First-principles data

Q: What does r²SCAN give for NiCo2Cu2Al (Imm2)?
A: The net magnetization is 0.61 μB/atom.

Task: estimate the r²SCAN result for Al₂Ga₃AsNP₃ (C222₁, #20) (+0.5% (001) biaxial strain).
Answer: strain-induced change in total energy 0.497 meV/atom and direction-averaged in-plane stress σ_ip (positive for tension) 0.803 GPa

Task: estimate the SCAN result for TaP (Cmcm) (+2% biaxial strain in the (001) plane).
Answer: average volume per atom 15.8 Å3/atom

Task: estimate the HISS result for CaFeCoC2 (I-4m2).
Answer: average volume per atom 11.3 Å3/atom

Task: estimate the GGA-PBEsol result for FeCr₃ (P6₃/mmc, #194).
Answer: min. optical phonon freq. at Γ (imag. as negative) -97.15 1/cm

Q: What does GGA-PBEsol give for TiSe (P6̄m2, #187)?
A: The ρ is 6.375 g/cc, the nearest-neighbor distance averaged over all atoms is 2.570 Å, the unit cell dimension a is 3.370 Å, the unit-cell edge length c is 3.359 Å and the mean Ti-site bond distance (CN = 6) is 2.570 Å.

Task: estimate the r²SCAN result for CuCa₃N₂O (P4/mmm, #123) (uniaxial strain ε = +2% along [001]).
Answer: mean lateral strain ε_lat -0.440 %

Task: estimate the r²SCAN result for La₄Ge₂SSe (Imma, #74) (ordered, space group Imma, 46% unlike pairs).
Answer: average volume per atom 29.4 Å3/atom

Task: estimate the PBEsol+D3 result for C2H6S2 (P212121) (+1.5% shear strain between [100] and [010]).
Answer: directionally averaged hole effective mass (harmonic mean) 3.772 m_e

Q: What does DFT-LDA give for Mo₂WTaC₄ (P3m1, #156) (-1% (0001) biaxial strain)?
A: The near-Fermi-level density of states (DOS, window half-width ≈ 0.2 eV) is 0.345 states/eV per atom.

Task: estimate the GAM result for Al₂In₃N₄As (Imm2, #44) (-0.8% (001) biaxial strain).
Answer: near-Fermi-level density of states (DOS, window half-width ≈ 0.2 eV) 0.083 states/eV per atom, strain-induced change in total energy 1.050 meV/atom and direction-averaged in-plane stress σ_ip (positive for tension) -1.147 GPa

Task: estimate the r²SCAN result for V₂ZrN (Cmmm, #65) (under 10 GPa).
Answer: near-Fermi-level density of states (DOS, window half-width ≈ 0.2 eV) 0.868 states/eV per atom and average Fermi velocity 2.279 10⁵ m/s

Task: estimate the GGA-PBEsol result for ZnHgSSe (P3m1) (-3% biaxial strain in the (10-10) plane) (remark: doubtful: the gap is so narrow that the bands may be inverted).
Answer: effective mass of electrons 0.05 m_e

Q: What does r²SCAN give for PtZr₇Si₈ (Cm, #8)?
A: The formation energy per atom is -0.82 eV atom⁻¹.

Q: What does r²SCAN give for Ti4Ag3 (I4/mmm)?
A: The formation energy per atom is -0.06 eV atom⁻¹.

Q: What does v2-sregTM give for rhombohedral CuLaO₃ (-1% (0001) biaxial strain)?
A: The near-Fermi-level density of states (DOS, window half-width ≈ 0.2 eV) is 0.252 states/eV per atom.